First-principles data

Within r2SCAN-D4/SMD//B3LYP-D4, the rupture of the Si–N bond of Si(NH₂)₃-NHSiH₃ (a model cluster for silicon nitride) by a water molecule with the aid of ethane-1,2-diamine in aqueous solution (3 added explicit waters, c(etchant) = 1 mol/L, along the associative path) (remark: this method missed its lab check) is found to have a Gibbs energy of the reactant complex relative to the separated reactants (25 °C) of 13.9 kJ/mol, a Gibbs energy of the first transition state relative to the separated reactants (Si-O forms, 25 °C) of 61.9 kJ/mol, a Gibbs energy of the first intermediate relative to the separated reactants (adduct, 25 °C) of 53.6 kJ/mol, a Gibbs energy of the second transition state relative to the separated reactants (H transfer, 25 °C) of 48.9 kJ/mol, a Gibbs energy of the second intermediate relative to the separated reactants (adduct, 25 °C) of 45.7 kJ/mol and a Gibbs energy of the third transition state relative to the separated reactants (H transfer, 25 °C) of 41.5 kJ/mol.
the aqueous cleavage of the Si-O bond of SiF-O at a corner of the cube Si8O12, whose other corners bear H (a cluster model of SiO2) by water (associative pathway in pure water, 3 extra explicit H2O) was studied in ωB97M-V/C-PCM//B3LYP-D4 (remark: this method missed its lab check), where its Gibbs energy of the reactant complex relative to the separated reactants (25 °C) equals 32.1 kJ/mol, its Gibbs energy of the first transition state relative to the separated reactants (Si-O forms, 25 °C) equals 54.9 kJ/mol, its Gibbs energy of the first intermediate relative to the separated reactants (adduct, 25 °C) equals 24.1 kJ/mol, its Gibbs energy of the second intermediate relative to the separated reactants (adduct, 25 °C) equals 42.5 kJ/mol, its Gibbs energy of the third transition state relative to the separated reactants (Si-O breaks and H transfer, 25 °C) equals 67.8 kJ/mol and its Gibbs energy of the product complex relative to the separated reactants (25 °C) equals 20.8 kJ/mol.
Within ωB97M-V/C-PCM//B3LYP-D4, the aqueous cleavage of the Ge-H bond of Ge(SiH3)3-H (a cluster model of SiGe) by HF (3 further explicit waters, etchant at 1 mol/L, direct path with no adduct) (remark: this method missed its lab check) is found to have a Gibbs energy of the reactant complex relative to the separated reactants (25 °C) of 37.3 kJ/mol, a Gibbs energy of the transition state relative to the separated reactants (Ge-F forms, Ge-H breaks and H transfer, 25 °C) of 166.5 kJ/mol and a Gibbs energy of the product complex relative to the separated reactants (25 °C) of 25.9 kJ/mol.
the aqueous cleavage of the Al-N bond of Al(OH)2(H2O)-NHAl(OH)2(H2O) (a cluster model of AlN) by NH2OH (by its O) (3 further explicit waters, etchant at 1 mol/L, a path on which the metal first binds the new group) was studied in LC-ωPBE-D3(BJ)/SMD//B3LYP-D4 (remark: this method missed its lab check; includes the metal's uptake of water; the metal may hold too few waters; forms with a further bridge, which can be much lower, were left out), where its Gibbs energy of the reactant complex relative to the separated reactants (25 °C) equals -18.1 kJ/mol, its Gibbs energy of the first transition state relative to the separated reactants (Al-O forms and H transfer, 25 °C) equals 24.1 kJ/mol, its Gibbs energy of the intermediate relative to the separated reactants (with the bond whole and a new group other than water on the metal, 25 °C) equals -7.5 kJ/mol, its Gibbs energy of the second transition state relative to the separated reactants (Al-N breaks, 25 °C) equals 43.7 kJ/mol and its Gibbs energy of the product complex relative to the separated reactants (25 °C) equals -49.2 kJ/mol.
the aqueous cleavage of the Si-N bond of SiH2(NH2)-NHSiH3 (a cluster model of hydrogen-rich nitride or polysilazane) by OH⁻ (3 further explicit waters, etchant at 1 mol/L, associative path) was studied in r2SCAN-D4/SMD//B3LYP-D4 (remark: this method missed its lab check), where its Gibbs energy of the reactant complex relative to the separated reactants (25 °C) equals 27.9 kJ/mol, its Gibbs energy of the first transition state relative to the separated reactants (Si-O forms and H transfer, 25 °C) equals 44.0 kJ/mol, its Gibbs energy of the intermediate relative to the separated reactants (adduct, 25 °C) equals 8.9 kJ/mol, its Gibbs energy of the second transition state relative to the separated reactants (Si-N breaks and 2 H transfers, 25 °C) equals 35.4 kJ/mol and its Gibbs energy of the product complex relative to the separated reactants (25 °C) equals -31.5 kJ/mol.
the aqueous cleavage of the Si-Si bond of Si(OH)3-SiH3 (a cluster model of silicon) by water (6 further explicit waters, in pure water, associative path) was studied in PBE0-D3(BJ)/SMD//B3LYP-D4 (remark: this method missed its lab check), where its Gibbs energy of the reactant complex relative to the separated reactants (25 °C) equals 3.6 kJ/mol, its Gibbs energy of the intermediate relative to the separated reactants (adduct, 25 °C) equals 71.1 kJ/mol, its Gibbs energy of the second transition state relative to the separated reactants (Si-Si breaks and H transfer, 25 °C) equals 83.8 kJ/mol and its Gibbs energy of the product complex relative to the separated reactants (25 °C) equals -89.7 kJ/mol.
Si-Cl cleavage in Si(SiH₃)₃-Cl by F⁻ (halogen-etched Si cluster model, aqueous) (6 added explicit waters, c(etchant) = 1 mol/L, along the associative path) was studied in ωB97M-V/C-PCM//B3LYP-D4 (remark: this method missed its lab check), where its Gibbs energy of the reactant complex relative to the separated reactants (25 °C) equals 19.9 kJ/mol, its Gibbs energy of the intermediate relative to the separated reactants (adduct, 25 °C) equals -32.1 kJ/mol and its Gibbs energy of the product complex relative to the separated reactants (25 °C) equals -42.2 kJ/mol.
Within r2SCAN-D4/SMD//B3LYP-D4, the reaction of the HF₂⁻ anion with Ge(OH)₂F–OGe(OH)₃ (model compound for GeO₂) that cleaves the Ge–O linkage in water (3 added explicit waters, c(etchant) = 1 mol/L, along the associative path) (remark: this method missed its lab check) is found to have a Gibbs energy of the reactant complex relative to the separated reactants (25 °C) of -7.9 kJ/mol, a Gibbs energy of the first transition state relative to the separated reactants (Ge-F forms and H transfer, 25 °C) of -6.2 kJ/mol, a Gibbs energy of the first intermediate relative to the separated reactants (adduct, 25 °C) of -38.3 kJ/mol, a Gibbs energy of the second transition state relative to the separated reactants (Ge-F forms and H transfer, 25 °C) of -9.2 kJ/mol, a Gibbs energy of the second intermediate relative to the separated reactants (adduct, 25 °C) of -29.6 kJ/mol and a Gibbs energy of the third intermediate relative to the separated reactants (adduct, 25 °C) of -27.1 kJ/mol.
Within ωB97M-V/SMD//B3LYP-D4, the aqueous-phase reaction in which HO₂⁻ oxidizes the Ge-Ge bond of the germanium model cluster Ge(GeH₃)₂(OH)-GeH₃ (one-step oxidation, [etchant] = 1 M, 3 extra explicit H2O) (remark: this method missed its lab check) is found to have a Gibbs energy of the reactant complex relative to the separated reactants (25 °C) of 8.2 kJ/mol, a Gibbs energy of the transition state relative to the separated reactants (2 Ge-O bonds form, Ge-Ge breaks, O-O breaks and H transfer, 25 °C) of 80.2 kJ/mol and a Gibbs energy of the product complex relative to the separated reactants (25 °C) of -347.4 kJ/mol.
the nucleophilic cleavage by F⁻ of the Si–N bond in the SiF₃-NHSiH₃ cluster model of Si3N4 in aqueous media (no further explicit waters, etchant at 1 mol/L, associative path) was studied in LC-ωPBE-D3(BJ)/SMD//B3LYP-D4 (remark: this method missed its lab check; with so few waters the separated reactants lie too high, so the etchant seems too reactive), where its Gibbs energy of the reactant complex relative to the separated reactants (25 °C) equals -19.3 kJ/mol, its Gibbs energy of the first transition state relative to the separated reactants (Si-F forms, 25 °C) equals -3.5 kJ/mol, its Gibbs energy of the intermediate relative to the separated reactants (adduct, 25 °C) equals -108.6 kJ/mol and its Gibbs energy of the product complex relative to the separated reactants (25 °C) equals 125.3 kJ/mol.
Within ωB97M-V/SMD//B3LYP-D4, the wet-etch step in which OH⁻(aq) cleaves the Zn-O bond of Zn(OH)(H₂O)₂-OSn(OH)₃ (a cluster standing in for IGZO, ITO or another oxide of In, Ga, Zn or Sn) (3 extra explicit H2O, [etchant] = 1 M, hydrolysis pathway) (remark: this method missed its lab check; includes the metal's uptake of water; the metal may hold too few waters; forms with a further bridge, which can be much lower, were left out) is found to have a Gibbs energy of the reactant complex relative to the separated reactants (25 °C) of -126.8 kJ/mol, a Gibbs energy of the transition state relative to the separated reactants (Zn-O breaks, 25 °C) of -67.1 kJ/mol and a Gibbs energy of the product complex relative to the separated reactants (25 °C) of -78.1 kJ/mol.
the aqueous cleavage of the Zn-O bond of Zn(OH)(H2O)2-OGa(OH)2(H2O) (a cluster model of an oxide of In, Ga, Zn or Sn, such as IGZO or ITO) by oxalic acid (extra explicit waters: 3, etchant: 1 M, path: new group binds to the metal first) was studied in LC-ωPBE-D3(BJ)/SMD//B3LYP-D4 (remark: this method missed its lab check; includes the metal's uptake of water; the metal may hold too few waters; forms with a further bridge, which can be much lower, were left out), where its Gibbs energy of the reactant complex relative to the separated reactants (25 °C) equals -40.0 kJ/mol, its Gibbs energy of the first transition state relative to the separated reactants (Zn-O forms, 25 °C) equals -28.0 kJ/mol, its Gibbs energy of the first intermediate relative to the separated reactants (with the bond whole and a new group other than water on the metal, 25 °C) equals -55.4 kJ/mol, its Gibbs energy of the second transition state relative to the separated reactants (Zn-O forms, 25 °C) equals -39.2 kJ/mol, its Gibbs energy of the second intermediate relative to the separated reactants (with the bond whole and a new group other than water on the metal, 25 °C) equals -57.9 kJ/mol and its Gibbs energy of the third intermediate relative to the separated reactants (with the bond whole and a new group other than water on the metal, 25 °C) equals -67.5 kJ/mol.
the aqueous cleavage of the Si-O bond of Si(OH)F2-OSiH3 (a cluster model of SiO2) by water (helped by acetic acid) (3 added explicit waters, c(etchant) = 1 mol/L, along the associative path) was studied in r2SCAN-D4/SMD//B3LYP-D4 (remark: this method missed its lab check), where its Gibbs energy of the reactant complex relative to the separated reactants (25 °C) equals 9.1 kJ/mol, its Gibbs energy of the first transition state relative to the separated reactants (Si-O forms, 25 °C) equals 29.9 kJ/mol, its Gibbs energy of the first intermediate relative to the separated reactants (adduct, 25 °C) equals 13.3 kJ/mol, its Gibbs energy of the second transition state relative to the separated reactants (2 H transfers, 25 °C) equals 18.0 kJ/mol, its Gibbs energy of the second intermediate relative to the separated reactants (adduct, 25 °C) equals 19.2 kJ/mol and its Gibbs energy of the third transition state relative to the separated reactants (H transfer, 25 °C) equals 32.8 kJ/mol.
the H₂F₃⁻-induced splitting of the Si–N bond of the water-solvated silicon nitride cluster Si(NHSiH₃)₃-NH₂ (3 added explicit waters, c(etchant) = 1 mol/L, along the associative path) was studied in r2SCAN-D4/SMD//B3LYP-D4 (remark: this method missed its lab check), where its Gibbs energy of the reactant complex relative to the separated reactants (25 °C) equals -8.3 kJ/mol, its Gibbs energy of the first transition state relative to the separated reactants (Si-F forms, 25 °C) equals 14.8 kJ/mol, its Gibbs energy of the intermediate relative to the separated reactants (adduct, 25 °C) equals -49.9 kJ/mol, its Gibbs energy of the second transition state relative to the separated reactants (Si-N breaks and H transfer, 25 °C) equals -21.8 kJ/mol and its Gibbs energy of the product complex relative to the separated reactants (25 °C) equals -91.8 kJ/mol.
the aqueous cleavage of the Ga-O bond of Ga(OH)2(H2O)-OZn(OH)(H2O)2 (a cluster model of an oxide of In, Ga, Zn or Sn, such as IGZO or ITO) by water (3 further explicit waters, in pure water, hydrolysis) was studied in ωB97M-V/SMD//B3LYP-D4 (remark: this method missed its lab check; includes the metal's uptake of water; the metal may hold too few waters; forms with a further bridge, which can be much lower, were left out), where its Gibbs energy of the reactant complex relative to the separated reactants (25 °C) equals -3.5 kJ/mol, its Gibbs energy of the transition state relative to the separated reactants (Ga-O breaks, 25 °C) equals 42.6 kJ/mol and its Gibbs energy of the product complex relative to the separated reactants (25 °C) equals 1.6 kJ/mol.
the aqueous cleavage of the Si-O bond of Si(OSiH3)2(NH2)-OSiH3 (a cluster model of silicon oxynitride) by HF (3 further explicit waters, etchant at 1 mol/L, associative path) was studied in LC-ωPBE-D3(BJ)/SMD//B3LYP-D4 (remark: this method missed its lab check), where its Gibbs energy of the reactant complex relative to the separated reactants (25 °C) equals 17.4 kJ/mol, its Gibbs energy of the first transition state relative to the separated reactants (Si-F forms, 25 °C) equals 31.4 kJ/mol, its Gibbs energy of the first intermediate relative to the separated reactants (adduct, 25 °C) equals -25.1 kJ/mol, its Gibbs energy of the second transition state relative to the separated reactants (Si-O forms, 25 °C) equals -0.8 kJ/mol, its Gibbs energy of the second intermediate relative to the separated reactants (adduct, 25 °C) equals -14.5 kJ/mol and its Gibbs energy of the third transition state relative to the separated reactants (3 H transfers, 25 °C) equals 16.2 kJ/mol.
Within r2SCAN-D4/SMD//B3LYP-D4, NH₃-mediated hydrolytic cleavage of the Si–Si bond of the silicon model cluster Si(OH)₃-SiH₃ in water (3 added explicit waters, c(etchant) = 1 mol/L, along the associative path) (remark: this method missed its lab check) is found to have a Gibbs energy of the reactant complex relative to the separated reactants (25 °C) of 1.7 kJ/mol, a Gibbs energy of the first transition state relative to the separated reactants (Si-O forms, 25 °C) of 52.1 kJ/mol, a Gibbs energy of the first intermediate relative to the separated reactants (adduct, 25 °C) of 37.7 kJ/mol, a Gibbs energy of the second transition state relative to the separated reactants (Si-Si breaks, 25 °C) of 49.6 kJ/mol, a Gibbs energy of the second intermediate relative to the separated reactants (with the bond broken and a new group on the center, 25 °C) of 12.4 kJ/mol and a Gibbs energy of the third transition state relative to the separated reactants (H transfer, 25 °C) of 9.3 kJ/mol.
Within DLPNO-CCSD(T)/CBS//B3LYP-D4 plus ωB97M-V/SMD solvation, the aqueous cleavage of the Si-Si bond of SiH(OSiH3)(SiH3)-SiH3 (a cluster model of silicon's native oxide) by F⁻ (3 added explicit waters, c(etchant) = 1 mol/L, along the associative path) (remark: this method missed its lab check) is found to have a Gibbs energy of the reactant complex relative to the separated reactants (25 °C) of 24.9 kJ/mol, a Gibbs energy of the first intermediate relative to the separated reactants (adduct, 25 °C) of 36.1 kJ/mol, a Gibbs energy of the second intermediate relative to the separated reactants (with the bond broken and a new group on the center, 25 °C) of 67.3 kJ/mol, a Gibbs energy of the third intermediate relative to the separated reactants (with the bond broken and a new group on the center, 25 °C) of 78.4 kJ/mol, a Gibbs energy of the fourth transition state relative to the separated reactants (H transfer, 25 °C) of 80.2 kJ/mol and a Gibbs energy of the product complex relative to the separated reactants (25 °C) of -59.2 kJ/mol.
Within PBE0-D3(BJ)/SMD//B3LYP-D4, the Si–O bond-breaking reaction of the SiO₂ model cluster SiF₃-OSi(OH)₃ with HF and AcOH in water (with 3 extra water molecules treated explicitly, 1 mol L⁻¹ preassembled etchant, via an associative pathway) (remark: this method missed its lab check) is found to have a Gibbs energy of the reactant complex relative to the separated reactants (25 °C) of 10.1 kJ/mol, a Gibbs energy of the first transition state relative to the separated reactants (Si-F forms and H transfer, 25 °C) of 27.6 kJ/mol, a Gibbs energy of the first intermediate relative to the separated reactants (adduct, 25 °C) of -2.2 kJ/mol, a Gibbs energy of the second transition state relative to the separated reactants (Si-O forms, 25 °C) of 21.7 kJ/mol, a Gibbs energy of the second intermediate relative to the separated reactants (adduct, 25 °C) of 7.7 kJ/mol and a Gibbs energy of the third transition state relative to the separated reactants (H transfer, 25 °C) of 12.3 kJ/mol.
HF-mediated hydrolytic cleavage of the Si–Si bond of the silicon model cluster Si(SiH₃)F₂-SiH₃ in water (3 added explicit waters, c(etchant) = 1 mol/L, along the associative path) was studied in ωB97M-V/C-PCM//B3LYP-D4 (remark: this method missed its lab check), where its Gibbs energy of the reactant complex relative to the separated reactants (25 °C) equals 34.8 kJ/mol, its Gibbs energy of the first transition state relative to the separated reactants (Si-O forms and H transfer, 25 °C) equals 66.2 kJ/mol, its Gibbs energy of the first intermediate relative to the separated reactants (adduct, 25 °C) equals 55.3 kJ/mol, its Gibbs energy of the second transition state relative to the separated reactants (Si-Si breaks, 25 °C) equals 113.5 kJ/mol, its Gibbs energy of the second intermediate relative to the separated reactants (with the bond broken and a new group on the center, 25 °C) equals 91.8 kJ/mol and its Gibbs energy of the third transition state relative to the separated reactants (4 H transfers, 25 °C) equals 98.2 kJ/mol.
the aqueous cleavage of the Si-O bond of Si(OSiH3)(OH)2-OSiH3 (a cluster model of SiO2) by HF with HCl (3 further explicit waters, etchant at 1 mol/L, its parts already together, associative path) was studied in ωB97M-V/C-PCM//B3LYP-D4 (remark: this method missed its lab check), where its Gibbs energy of the reactant complex relative to the separated reactants (25 °C) equals 16.6 kJ/mol, its Gibbs energy of the first transition state relative to the separated reactants (Si-F forms and 3 H transfers, 25 °C) equals 62.7 kJ/mol, its Gibbs energy of the first intermediate relative to the separated reactants (adduct, 25 °C) equals 23.6 kJ/mol, its Gibbs energy of the second intermediate relative to the separated reactants (adduct, 25 °C) equals 33.7 kJ/mol, its Gibbs energy of the third intermediate relative to the separated reactants (adduct, 25 °C) equals 31.6 kJ/mol and its Gibbs energy of the fourth transition state relative to the separated reactants (Si-O breaks, 25 °C) equals 32.0 kJ/mol.
Within PBE0-D3(BJ)/SMD//B3LYP-D4, the aqueous reaction between HF and Si(CH₂SiH₃)₂F-CH₂SiH₃ (a cluster analogue of SiC or SiCO) that breaks the Si–C linkage (3 added explicit waters, c(etchant) = 1 mol/L, along the associative path) (remark: this method missed its lab check) is found to have a Gibbs energy of the reactant complex relative to the separated reactants (25 °C) of 25.7 kJ/mol, a Gibbs energy of the intermediate relative to the separated reactants (adduct, 25 °C) of 69.8 kJ/mol, a Gibbs energy of the second transition state relative to the separated reactants (Si-C breaks and 2 H transfers, 25 °C) of 164.2 kJ/mol and a Gibbs energy of the product complex relative to the separated reactants (25 °C) of -62.2 kJ/mol.
Within LC-ωPBE-D3(BJ)/SMD//B3LYP-D4, the aqueous oxidation of the Si-Ge bond of Si(OSiH3)3-GeH3 (a cluster model of SiGe under its native oxide) by H2O2 (3 further explicit waters, etchant at 1 mol/L, multistep oxidation) (remark: this method missed its lab check) is found to have a Gibbs energy of the reactant complex relative to the separated reactants (25 °C) of 34.0 kJ/mol, a Gibbs energy of the intermediate relative to the separated reactants (adduct, 25 °C) of 107.6 kJ/mol, a Gibbs energy of the second transition state relative to the separated reactants (Ge-O forms, Si-Ge breaks, O-O breaks and 2 H transfers, 25 °C) of 115.6 kJ/mol and a Gibbs energy of the product complex relative to the separated reactants (25 °C) of -436.6 kJ/mol.
Si-O scission by HF with H₃O⁺ (aqueous, HSQ cluster model SiH₂(OSiH₃)-OSiH₃) (with 3 extra water molecules treated explicitly, 1 mol L⁻¹ preassembled etchant, via an associative pathway) was studied in LC-ωPBE-D3(BJ)/SMD//B3LYP-D4 (remark: this method missed its lab check), where its Gibbs energy of the reactant complex relative to the separated reactants (25 °C) equals 38.9 kJ/mol, its Gibbs energy of the first transition state relative to the separated reactants (Si-F forms and 2 H transfers, 25 °C) equals 66.4 kJ/mol, its Gibbs energy of the first intermediate relative to the separated reactants (adduct, 25 °C) equals 60.3 kJ/mol, its Gibbs energy of the second intermediate relative to the separated reactants (adduct, 25 °C) equals 42.0 kJ/mol, its Gibbs energy of the third transition state relative to the separated reactants (Si-O breaks and 3 H transfers, 25 °C) equals 65.7 kJ/mol and its Gibbs energy of the product complex relative to the separated reactants (25 °C) equals 25.2 kJ/mol.
Within PBE0-D3(BJ)/SMD//B3LYP-D4, the aqueous cleavage of the Si-Si bond of SiH2(OH)-SiH2CH3 (a cluster model of carbon-doped silicon) by HF2⁻ (3 added explicit waters, c(etchant) = 1 mol/L, along the associative path) (remark: this method missed its lab check) is found to have a Gibbs energy of the reactant complex relative to the separated reactants (25 °C) of 19.2 kJ/mol, a Gibbs energy of the first transition state relative to the separated reactants (Si-F forms, 25 °C) of 63.8 kJ/mol, a Gibbs energy of the intermediate relative to the separated reactants (adduct, 25 °C) of 39.2 kJ/mol, a Gibbs energy of the second transition state relative to the separated reactants (Si-Si breaks and 2 H transfers, 25 °C) of 92.5 kJ/mol and a Gibbs energy of the product complex relative to the separated reactants (25 °C) of -85.2 kJ/mol.
Within PBE0-D3(BJ)/SMD//B3LYP-D4, the aqueous cleavage of the Si-O bond of Si(OSiH3)(OH)2-OSiH3 (a cluster model of SiO2) by water (helped by HF) (3 further explicit waters, etchant at 1 mol/L, associative path) (remark: this method missed its lab check) is found to have a Gibbs energy of the reactant complex relative to the separated reactants (25 °C) of 17.2 kJ/mol, a Gibbs energy of the first transition state relative to the separated reactants (Si-O forms, 25 °C) of 68.9 kJ/mol, a Gibbs energy of the first intermediate relative to the separated reactants (adduct, 25 °C) of 64.7 kJ/mol, a Gibbs energy of the second transition state relative to the separated reactants (3 H transfers, 25 °C) of 87.1 kJ/mol, a Gibbs energy of the second intermediate relative to the separated reactants (adduct, 25 °C) of 89.5 kJ/mol and a Gibbs energy of the third intermediate relative to the separated reactants (adduct, 25 °C) of 88.7 kJ/mol.
the aqueous cleavage of the B-N bond of B(OH)2-NHB(NH2)2 (a cluster model of boron nitride) by water (associative pathway in pure water, 3 extra explicit H2O) was studied in ωB97M-V/C-PCM//B3LYP-D4 (remark: this method missed its lab check), where its Gibbs energy of the reactant complex relative to the separated reactants (25 °C) equals 26.3 kJ/mol, its Gibbs energy of the first intermediate relative to the separated reactants (adduct, 25 °C) equals 66.1 kJ/mol, its Gibbs energy of the second transition state relative to the separated reactants (3 H transfers, 25 °C) equals 96.0 kJ/mol, its Gibbs energy of the second intermediate relative to the separated reactants (adduct, 25 °C) equals 19.9 kJ/mol, its Gibbs energy of the third transition state relative to the separated reactants (B-N breaks, 25 °C) equals 29.4 kJ/mol and its Gibbs energy of the product complex relative to the separated reactants (25 °C) equals -6.0 kJ/mol.
hydrolysis of the Si–N bond in the silicon nitride cluster model Si(NHSiH₃)₂(NH₂)-NHSiH₃ by water in aqueous solution (associative pathway in pure water, 3 extra explicit H2O) was studied in ωB97M-V/SMD//B3LYP-D4 (remark: this method missed its lab check), where its Gibbs energy of the reactant complex relative to the separated reactants (25 °C) equals 11.3 kJ/mol, its Gibbs energy of the first transition state relative to the separated reactants (Si-O forms, 25 °C) equals 85.8 kJ/mol, its Gibbs energy of the first intermediate relative to the separated reactants (adduct, 25 °C) equals 0.5 kJ/mol, its Gibbs energy of the second transition state relative to the separated reactants (2 H transfers, 25 °C) equals 54.0 kJ/mol, its Gibbs energy of the second intermediate relative to the separated reactants (adduct, 25 °C) equals 25.7 kJ/mol and its Gibbs energy of the product complex relative to the separated reactants (25 °C) equals -29.9 kJ/mol.
Si-O bond scission in Si(CH₃)(OH)₂-OSiH₃ (low-k SiCOH cluster model) by aqueous F⁻ in the presence of NH₄⁺ (with 3 extra water molecules treated explicitly, 1 mol L⁻¹ preassembled etchant, via an associative pathway) was studied in PBE0-D3(BJ)/SMD//B3LYP-D4 (remark: this method missed its lab check), where its Gibbs energy of the reactant complex relative to the separated reactants (25 °C) equals 8.1 kJ/mol, its Gibbs energy of the first transition state relative to the separated reactants (Si-F forms, 25 °C) equals 53.3 kJ/mol, its Gibbs energy of the intermediate relative to the separated reactants (adduct, 25 °C) equals 41.8 kJ/mol, its Gibbs energy of the second transition state relative to the separated reactants (Si-O breaks, 25 °C) equals 65.6 kJ/mol and its Gibbs energy of the product complex relative to the separated reactants (25 °C) equals 20.6 kJ/mol.
the aqueous reaction in which H₂O₂ oxidizes the germanium cluster model GeH(GeH₃)₂-H at its Ge–H bond (one-step oxidation, [etchant] = 1 M, 4 extra explicit H2O) was studied in ωB97M-V/C-PCM//B3LYP-D4 (remark: this method missed its lab check), where its Gibbs energy of the reactant complex relative to the separated reactants (25 °C) equals 44.2 kJ/mol and its Gibbs energy of the product complex relative to the separated reactants (25 °C) equals -320.4 kJ/mol.
Within DLPNO-CCSD(T)/CBS//B3LYP-D4 plus ωB97M-V/SMD solvation, the aqueous oxidation of the Si-H bond of SiH2(GeH3)-H (a cluster model of SiGe) by H2O2 (3 further explicit waters, etchant at 1 mol/L, multistep oxidation) (remark: this method missed its lab check) is found to have a Gibbs energy of the reactant complex relative to the separated reactants (25 °C) of 30.7 kJ/mol, a Gibbs energy of the intermediate relative to the separated reactants (adduct, 25 °C) of 118.3 kJ/mol, a Gibbs energy of the second transition state relative to the separated reactants (H-O forms, Si-H breaks and O-O breaks, 25 °C) of 140.9 kJ/mol and a Gibbs energy of the product complex relative to the separated reactants (25 °C) of -399.6 kJ/mol.
Within ωB97M-V/C-PCM//B3LYP-D4, the aqueous cleavage of the Si-N bond of Si(NH2)3-NHSiH3 (a cluster model of silicon nitride) by water (helped by H2PO4⁻) (3 further explicit waters, etchant at 1 mol/L, associative path) (remark: this method missed its lab check) is found to have a Gibbs energy of the reactant complex relative to the separated reactants (25 °C) of 28.8 kJ/mol, a Gibbs energy of the first transition state relative to the separated reactants (Si-O forms, 25 °C) of 55.9 kJ/mol, a Gibbs energy of the first intermediate relative to the separated reactants (adduct, 25 °C) of 28.9 kJ/mol, a Gibbs energy of the second transition state relative to the separated reactants (H transfer, 25 °C) of 24.9 kJ/mol, a Gibbs energy of the second intermediate relative to the separated reactants (adduct, 25 °C) of -8.2 kJ/mol and a Gibbs energy of the third transition state relative to the separated reactants (H transfer, 25 °C) of 7.2 kJ/mol.